DD-RSH-CAM gives interstitial Pd in α-Si3N4 [P31c] (remark: a lower state may be missing; a further charge may be stable; the carriers may be the host's own; a charge may not be stable; this method missed its lab check) a lowest stable charge of -4 e. DD-RSH-CAM gives an interstitial Mo atom in rhombohedral aluminum fluoride (remark: a lower state may be missing; this method missed its lab check) a lowest stable charge of -3 e.